Simulation summary

DFT-HSE06 gives the (110) surface of Al$_2$GaP$_3$ (C222$_1$, No. 20) (15.5 Å thick) an average nearest-neighbor distance ⟨d$_{NN}$⟩ of 2.329 Å, a z$_{max}$ − z$_{min}$ of the slab's atomic positions of 14.75 Å and a minimum interatomic distance of 2.280 Å. rev-vdW-DF2 predicts that Se$_6$Sn$_3$Te$_2$Zr (P1, No. 1) has an average nearest-neighbor distance ⟨d$_{NN}$⟩ of 2.748 Å, a lattice parameter a of 6.903 Å, a b-axis lattice constant of 7.391 Å, a lattice parameter c of 7.426 Å and a Sn–neighbour distance averaged over the 6 closest atoms of 2.836 Å. DFT-PBEsol gives the (110) surface of B2 uranium antimonide (13.0 Å thick) an average nearest-neighbor distance ⟨d$_{NN}$⟩ of 3.126 Å, a z$_{max}$ − z$_{min}$ of the slab's atomic positions of 10.81 Å and a minimum interatomic distance of 3.049 Å. DFT-r2SCAN gives the (10$\bar{1}$0) surface of BaCuO$_2$ (barium cuprate) (P3$_1$21, No. 152) (11.4 Å thick) an average nearest-neighbor distance ⟨d$_{NN}$⟩ of 2.025 Å, a z$_{max}$ − z$_{min}$ of the slab's atomic positions of 10.97 Å and a minimum interatomic distance of 1.778 Å. DFT-r2SCAN gives the (100) surface of InSeTl (C2/m, No. 12) (5.4 Å thick) an average nearest-neighbor distance ⟨d$_{NN}$⟩ of 3.016 Å, a z$_{max}$ − z$_{min}$ of the slab's atomic positions of 3.559 Å and a minimum interatomic distance of 2.986 Å. DFT-r2SCAN gives the (001) surface of Ag$_8$Au$_2$Zn (C2/m, No. 12) (12.3 Å thick) an average nearest-neighbor distance ⟨d$_{NN}$⟩ of 2.796 Å, a z$_{max}$ − z$_{min}$ of the slab's atomic positions of 11.45 Å and a minimum interatomic distance of 2.694 Å. DFT-PBEsol gives the (001) surface of HoB12 (Fm-3m) (7.4 Å film) an average nearest-neighbor distance ⟨d$_{NN}$⟩ of 1.743 Å, a z$_{max}$ − z$_{min}$ of the slab's atomic positions of 5.983 Å and a minimum interatomic distance of 1.635 Å. DFT-r2SCAN gives the (100) surface of BaSiTe$_3$ (P$\bar{1}$, No. 2) (16.9 Å thick) an average nearest-neighbor distance ⟨d$_{NN}$⟩ of 2.701 Å, a z$_{max}$ − z$_{min}$ of the slab's atomic positions of 14.88 Å and a minimum interatomic distance of 2.465 Å. DFT-r2SCAN gives the (100) surface of Au$_2$Sc$_2$Zn$_3$ (C2/m, No. 12) (8.8 Å thick) an average nearest-neighbor distance ⟨d$_{NN}$⟩ of 2.592 Å, a z$_{max}$ − z$_{min}$ of the slab's atomic positions of 6.705 Å and a minimum interatomic distance of 2.481 Å. DFT-r2SCAN predicts that the (11-20) surface of VMo2CrN4 (P3m1) (6.9 Å film) has an average nearest-neighbor distance ⟨d$_{NN}$⟩ of 1.986 Å, a z$_{max}$ − z$_{min}$ of the slab's atomic positions of 5.632 Å and a minimum interatomic distance of 1.871 Å. DFT-PBEsol predicts that a (10$\bar{1}$0)-oriented film of AuSbYb (around 8 angstroms thick, outermost gold swapped out for silver) has an average nearest-neighbor distance ⟨d$_{NN}$⟩ of 2.857 Å, a vertical distance between the top and bottom atoms of 6.808 Å and a nearest-neighbor distance between a substituted site and the rest of the film of 2.748 Å. DFT-r2SCAN gives the (11-20) surface of BaPdNiZn (R3m) (8.6 Å film) an average nearest-neighbor distance ⟨d$_{NN}$⟩ of 2.577 Å, a z$_{max}$ − z$_{min}$ of the slab's atomic positions of 7.354 Å and a minimum interatomic distance of 2.425 Å. DFT-r2SCAN gives the (110) surface of GaNi$_2$V (Fm$\bar{3}$m, No. 225) (6.1 Å thick) an average nearest-neighbor distance ⟨d$_{NN}$⟩ of 2.421 Å, a z$_{max}$ − z$_{min}$ of the slab's atomic positions of 4.175 Å and a minimum interatomic distance of 2.383 Å. DFT-HSE06 predicts that the (001) surface of SrCrO4 (I41/a) (9.2 Å film) has an average nearest-neighbor distance ⟨d$_{NN}$⟩ of 1.782 Å, a z$_{max}$ − z$_{min}$ of the slab's atomic positions of 8.012 Å and a minimum interatomic distance of 1.613 Å. DFT-r2SCAN predicts that the (10$\bar{1}$0) surface of CoFe$_3$Ta$_2$ (P6$_3$/mmc, No. 194) (4.1 Å thick) has an average nearest-neighbor distance ⟨d$_{NN}$⟩ of 2.484 Å, a z$_{max}$ − z$_{min}$ of the slab's atomic positions of 2.933 Å and a minimum interatomic distance of 2.360 Å. DFT-PBEsol gives a (11$\bar{2}$0)-oriented film of CuIn$_2$Ni$_2$ (about 8 Å thick, orientation given in the ordered crystal's axes, with aluminum in place of the outermost indium) an average nearest-neighbor distance ⟨d$_{NN}$⟩ of 2.429 Å, a vertical distance between the top and bottom atoms of 6.290 Å and a nearest-neighbor distance between a substituted site and the rest of the film of 2.283 Å. DFT-PBEsol gives a (110)-oriented film of Ga$_2$In$_3$Mg$_4$ (about 8 Å thick, orientation given in the ordered crystal's axes, with cadmium in place of the outermost indium) an average nearest-neighbor distance ⟨d$_{NN}$⟩ of 2.798 Å, a vertical distance between the top and bottom atoms of 6.070 Å and a nearest-neighbor distance between a substituted site and the rest of the film of 2.739 Å. DFT-r2SCAN gives the (010) surface of TiTe (titanium monotelluride) (Pnma, No. 62) (11.0 Å thick) an average nearest-neighbor distance ⟨d$_{NN}$⟩ of 2.671 Å, a z$_{max}$ − z$_{min}$ of the slab's atomic positions of 10.04 Å and a minimum interatomic distance of 2.631 Å. DFT-r2SCAN predicts that the (001) surface of NbMoSi (Pnma) (16.1 Å film) has an average nearest-neighbor distance ⟨d$_{NN}$⟩ of 2.529 Å, a z$_{max}$ − z$_{min}$ of the slab's atomic positions of 14.45 Å and a minimum interatomic distance of 2.461 Å. DFT-PBEsol gives the (010) surface of AsBiS$_3$ (Pnma, No. 62) (7.5 Å thick) an average nearest-neighbor distance ⟨d$_{NN}$⟩ of 2.351 Å, a z$_{max}$ − z$_{min}$ of the slab's atomic positions of 5.908 Å and a minimum interatomic distance of 2.213 Å. r2SCAN+D3(BJ) predicts that a two-dimensional crystal of BaF$_{12}$V$_2$ (P1, No. 1) (2-layer slab) has an average nearest-neighbor distance ⟨d$_{NN}$⟩ of 1.840 Å, a vertical distance between the top and bottom atoms of 17.24 Å and a mean layer spacing of 9.485 Å. DFT-HSE06 gives the (100) surface of Cl$_2$Fr$_4$O (I4/mmm, No. 139) (11.6 Å thick) an average nearest-neighbor distance ⟨d$_{NN}$⟩ of 3.037 Å, a z$_{max}$ − z$_{min}$ of the slab's atomic positions of 9.656 Å and a minimum interatomic distance of 2.679 Å. DFT-PBEsol gives the (10$\bar{1}$0) surface of AlCoU (P$\bar{6}$2m, No. 189) (22.3 Å thick) an average nearest-neighbor distance ⟨d$_{NN}$⟩ of 2.543 Å, a z$_{max}$ − z$_{min}$ of the slab's atomic positions of 21.05 Å and a minimum interatomic distance of 2.405 Å. DFT-r2SCAN predicts that the (110) surface of La2ZnIn (P4/mmm) (10.6 Å film) has an average nearest-neighbor distance ⟨d$_{NN}$⟩ of 3.232 Å, a z$_{max}$ − z$_{min}$ of the slab's atomic positions of 8.334 Å and a minimum interatomic distance of 3.123 Å.